Compound	System	Theory	Remark	Result
clean TiN(100)	tricarbonyl(2,3-dimethylbutadiene)ruthenium adsorbed on a full inhibitor layer of butanethiol (bound by BuSH → C4H9S* + ½ H2; 5.6 per nm²), less one molecule per cell,, in-plane cell area 1.78 nm²	r²SCAN+rVV10	its electronic state is in doubt; the reference layer relaxed to a lower form	nearest-neighbor distance from the molecule's O to inhibitor H 2.46 Å; elevation of the precursor's Ru above the highest non-hydrogen atom of the undisturbed layer 2.1 Å; net charge of the adsorbed molecule by Bader charge analysis -0.01 e
Mo(110) (clean surface)	Mo(CO)6 adsorbed on a full inhibitor layer of (dimethylamino)trimethylsilane (bound by SiMe3(NMe2) → SiC5H14N* + ½ H2; 2.0 per nm²), in-plane cell area 1.54 nm²	r²SCAN+rVV10	it binds more strongly between the inhibitors; its electronic state is in doubt	nearest-neighbor distance from the molecule's O to inhibitor H 2.43 Å; elevation of the precursor's Mo above the highest non-hydrogen atom of the undisturbed layer 2.4 Å; net charge of the adsorbed molecule by Bader charge analysis -0.09 e
amorphous SiO2 with 4.1 OH per nm²	tricarbonyl(cycloheptatriene)molybdenum adsorbed on a full inhibitor layer of acetic acid (bound by AcOH + OH* → C2H3O2* + H2O; 3.4 per nm²), 1.45 nm² cell	r²SCAN+rVV10	one patch of a glass that a learned potential made; the slab has a lower form	nearest-neighbor distance from the molecule's O to inhibitor H 2.30 Å; elevation of the precursor's Mo above the highest non-hydrogen atom of the undisturbed layer 0.5 Å; net charge of the adsorbed molecule by Bader charge analysis 0.00 e
Ru(0001) (clean surface)	RuO4 adsorbed on a full inhibitor layer of ethanethiol (bound by EtSH → C2H5S* + ½ H2; 6.3 per nm²), in-plane cell area 1.57 nm²	r²SCAN+rVV10	it binds more strongly between the inhibitors; the adsorbed precursor is ionized, so this holds only at about one per cell	nearest-neighbor distance from the molecule's O to inhibitor H 2.24 Å; elevation of the precursor's Ru above the highest non-hydrogen atom of the undisturbed layer 2.2 Å; net charge of the adsorbed molecule by Bader charge analysis -0.78 e
W(110) (clean surface)	Mo(CO)6 adsorbed on a full inhibitor layer of methanesulfonic acid (bound by MeSO3H → CH3SO3* + ½ H2; 6.1 per nm²), less one molecule per cell,, in-plane cell area 1.48 nm²	r²SCAN+rVV10	the reference layer relaxed to a lower form	nearest-neighbor distance from the molecule's O to inhibitor H 2.36 Å; elevation of the precursor's Mo above the highest non-hydrogen atom of the undisturbed layer 3.3 Å; net charge of the adsorbed molecule by Bader charge analysis -0.16 e
a-HfO2 with a surface OH coverage of 6.7 per nm²	methoxo(methyl)bis(methylcyclopentadienyl)hafnium adsorbed on a full inhibitor layer of butylphosphonic acid (bound by BuPO3H2 + OH* → PC4H10O3* + H2O; 3.3 per nm²), in-plane cell area 1.19 nm²	r²SCAN+rVV10	one patch of a glass that a learned potential made	nearest-neighbor distance from the molecule's O to inhibitor H 2.47 Å; elevation of the precursor's Hf above the highest non-hydrogen atom of the undisturbed layer 2.0 Å; net charge of the adsorbed molecule by Bader charge analysis 0.02 e
Cu(111) (clean surface)	Hf(NO3)4 adsorbed on a full inhibitor layer of aniline (bound by aniline → C6H6N* + ½ H2; 5.4 per nm²), in-plane cell area 1.48 nm²	r²SCAN+rVV10	-	nearest-neighbor distance from the molecule's O to inhibitor H 2.52 Å; elevation of the precursor's Hf above the highest non-hydrogen atom of the undisturbed layer 4.1 Å; net charge of the adsorbed molecule by Bader charge analysis -0.22 e
a-Si3N4 with 4.3 NH2/nm² and 4.3 NH/nm²	RuO4 adsorbed on a full inhibitor layer of butyltrihydroxysilane (bound by Si(nBu)(OH)3 + NH2* → SiC4H11O3* + NH3; 3.4 per nm²), in-plane cell area 1.16 nm²	r²SCAN+rVV10	one patch of a glass that a learned potential made; the slab has a lower form	nearest-neighbor distance from the molecule's O to inhibitor H 2.02 Å; elevation of the precursor's Ru above the highest non-hydrogen atom of the undisturbed layer -0.8 Å; net charge of the adsorbed molecule by Bader charge analysis -0.10 e